Relaxed structures from a DFT study of the reaction MoF6* → MoF5* + F* on Si-terminated tetragonal MoSi2(112) precovered with 4.8 I per nm²

They can include metastable forms and reference structures, such as a clean host or a free molecule. Learned potentials proposed many of the starting structures, and made any amorphous part.

A slab (I6Mo24Si60), relaxed in rev-vdW-DF2 with the first 48 atoms held:
90
Lattice="12.8556 0 0 -3.222 9.6417 0 0 0 27.5" pbc="T T F"
Si 3.178 3.18 6
Si 9.606 3.18 6
Si -0.039 6.394 6
Si 6.389 6.394 6
Si 3.172 9.608 6
Si 9.6 9.608 6
Si 5.609 2.397 6.673
Si 12.036 2.397 6.673
Si 2.392 5.611 6.673
Si 8.82 5.611 6.673
Si -0.825 8.825 6.673
Si 5.603 8.825 6.673
Mo 1.581 1.583 7.321
Mo 8.009 1.583 7.321
Mo 4.793 4.797 7.321
Mo 11.22 4.797 7.321
Mo 1.576 8.011 7.321
Mo 8.004 8.011 7.321
Si 3.982 0.769 7.968
Si 10.41 0.769 7.968
Si 0.765 3.983 7.968
Si 7.193 3.983 7.968
Si 3.977 7.197 7.968
Si 10.404 7.197 7.968
Si 3.196 3.199 8.641
Si 9.624 3.199 8.641
Si -0.02 6.413 8.641
Si 6.407 6.413 8.641
Si 3.191 9.627 8.641
Si 9.619 9.627 8.641
Mo 5.597 2.385 9.289
Mo 12.024 2.385 9.289
Mo 2.38 5.599 9.289
Mo 8.808 5.599 9.289
Mo -0.836 8.813 9.289
Mo 5.591 8.813 9.289
Si 1.57 1.571 9.937
Si 7.997 1.571 9.937
Si 4.781 4.785 9.937
Si 11.209 4.785 9.937
Si 1.564 7.999 9.937
Si 7.992 7.999 9.937
Si 4 0.787 10.609
Si 10.428 0.787 10.609
Si 0.784 4.001 10.609
Si 7.212 4.001 10.609
Si 3.995 7.215 10.609
Si 10.423 7.215 10.609
Mo 9.628 3.168 11.238
Mo -0.015 6.401 11.25
Mo 3.193 9.602 11.238
Mo 3.197 3.21 11.297
Mo 6.382 6.415 11.258
Mo 9.6 9.622 11.274
Si 12.017 2.397 11.849
Si 2.371 5.643 11.841
Si 5.631 2.402 11.88
Si 8.797 5.609 11.888
Si -0.807 8.82 11.862
Si 5.555 8.848 11.85
Si 8.112 7.955 12.626
Si 1.623 1.554 12.695
Si 8.028 1.561 12.721
Si 4.885 4.812 12.688
Si 11.226 4.78 12.725
Si 1.568 7.991 12.706
Mo 4.036 0.768 13.126
Mo -2.392 7.213 13.118
Mo 10.468 0.815 13.233
Mo 0.795 4.017 13.167
Mo 7.264 3.992 13.159
Mo 3.969 7.233 13.268
Si 9.642 3.13 13.787
Si 3.191 9.588 13.785
Si 3.282 3.006 13.898
Si -0.039 6.344 13.85
Si -3.168 9.496 13.871
Si 6.198 8.197 14.085
Si -0.439 2.215 14.284
Si 2.718 5.245 14.252
Si 5.98 2.2 14.512
Si 9.313 5.39 14.501
Si 6.349 5.905 14.502
Si -0.595 8.705 14.459
I 2.881 7.074 16.045
I 9.781 0.207 16.054
I 10.048 4.967 16.891
I 5.93 1.784 16.998
I 6.166 5.734 17.009
I -0.824 8.877 16.954
